| formula | space group | system | theory | remark | result |
|---|---|---|---|---|---|
| Fe6Co2Pd3Ni | P4mm | copper at the cobalt position (site 2 of 2), 25% Cu | GGA-PBEsol | - | density of electronic states g(E) within roughly 0.4 eV on either side of the Fermi level 0.815 states/eV per atom; DOS spin polarization near EF -52.09 %; M_tot per cell 41.05 μB; largest atomic spin magnetic moment 2.902 μB |
| Sc5SbTe4 | I4/m | - | HSE | - | density of electronic states g(E) within roughly 0.4 eV on either side of the Fermi level 0.532 states/eV per atom |
| InAl8 | I4/mmm | neutral indium antisite on the aluminum site (next to 10 Al and 2 In), 27-atom cell | vdW-DF2 | doubtful | density of electronic states g(E) within roughly 0.4 eV on either side of the Fermi level 0.453 states/eV per atom |
| La5Ag2Sb | I4/mcm | Cu substituting for Ag, 1 in 8 | vdW-DF2 | - | density of electronic states g(E) within roughly 0.4 eV on either side of the Fermi level 1.355 states/eV per atom |
| Pd12AuBi3 | P4/mmm | platinum at the palladium position (site 2 of 5), 1 in 24 | GGA-PBEsol | - | density of electronic states g(E) within roughly 0.4 eV on either side of the Fermi level 0.543 states/eV per atom |
| YMnCrSi2 | I-4m2 | copper at the manganese position, 1 in 5 | GGA-PBEsol | - | density of electronic states g(E) within roughly 0.4 eV on either side of the Fermi level 0.780 states/eV per atom; DOS spin polarization near EF -1.14 %; M_tot per cell 1.674 μB; largest atomic spin magnetic moment 2.055 μB |
| SrPd2Bi | R-3m | phosphorus at the bismuth position, 1 in 8 | HSE | doubtful | density of electronic states g(E) within roughly 0.4 eV on either side of the Fermi level 0.355 states/eV per atom |
| CaNb2Ir2 | I4/mmm | palladium at the iridium position, 1 in 10 | r²SCAN | - | density of electronic states g(E) within roughly 0.4 eV on either side of the Fermi level 0.528 states/eV per atom |
| NbWTi2O8 | Pmmm | hafnium at the titanium position (site 1 of 2), 1 in 6 | DFT-LDA | - | density of electronic states g(E) within roughly 0.4 eV on either side of the Fermi level 0.526 states/eV per atom |
| La5Ag2Sn | I4/mcm | lutetium at the lanthanum position (12-fold site), 1 in 20 | r²SCAN | - | density of electronic states g(E) within roughly 0.4 eV on either side of the Fermi level 1.128 states/eV per atom |
| PtNi2Cu5 | Pbam | - | HSE | - | density of electronic states g(E) within roughly 0.4 eV on either side of the Fermi level 0.373 states/eV per atom |
| Pt5PdSe12 | C2/m | - | DFT-LDA | - | density of electronic states g(E) within roughly 0.4 eV on either side of the Fermi level 0.256 states/eV per atom |
| Sc3ZrGe2C2 | P3m1 | - | GGA-PBEsol | - | density of electronic states g(E) within roughly 0.4 eV on either side of the Fermi level 0.299 states/eV per atom |
| ScAg2Sb | P4/mmm | hafnium at the scandium position, 1 in 8 | r²SCAN+D3(BJ)-ATM+SOC | - | density of electronic states g(E) within roughly 0.4 eV on either side of the Fermi level 0.290 states/eV per atom |
| AgCu2I4 | P-42m | zinc at the copper position, 1 in 8 | HSE | - | density of electronic states g(E) within roughly 0.4 eV on either side of the Fermi level 0.548 states/eV per atom |
| cupric oxide | P42/mmc | - | optB88-vdW | - | density of electronic states g(E) within roughly 0.4 eV on either side of the Fermi level 0.581 states/eV per atom |